First-principles data

formula & space group & system & theory & result \\
\hline
CrTi₂N₃ & Immm & (010)-oriented surface, film thickness 6.3 Å & DFT (PBE) & calculated band gap 0.0 eV \\
InScN₂ & P4/mmm & - & LAK & elastic Debye temperature 617.9 K \\